TASK gives carbon substituting for oxygen near the interface of amorphous Al2O3 on amorphous InGaZnO4 (a-InGaZnO4 side of interface 1, d = 1.2 Å) (remark: one site in one model; one charge is only metastable; the glass itself may hold the carrier; includes a wider rearrangement of the stack; its depth differs with its charge; the same calculation in HSE06 missed its lab check) a (0/-1) charge transition level above the a-InGaZnO4 VBM of 3.20 eV and a (0/-2) charge transition level above the a-InGaZnO4 VBM of 3.12 eV.
r²SCAN predicts that N-decorated O vacancy near the interface of amorphous SiO2 on amorphous InGaZnO4 (interface model 2) (a-InGaZnO4 side of interface 2, d = 0.5 Å) (remark: one site in one model; a metastable level in HSE06; the glass itself may hold the carrier; includes a wider rearrangement of the stack; the same calculation in HSE06 missed its lab check) has a (+2/+1) charge transition level above the a-InGaZnO4 VBM of 0.58 eV.
TASK predicts that near-interfacial V_O defect with one H atom added, a-HfO2 on a-InGaZnO4 (a-HfO2 side of interface 1, d = 0.0 Å) (remark: one site in one model; the glass itself may hold the carrier; the passivant doesn't stay bonded at the defect; includes a wider rearrangement of the stack; its depth differs with its charge; the same calculation in HSE06 missed its lab check) has a (+3/+1) charge transition level above the a-InGaZnO4 VBM of 2.21 eV.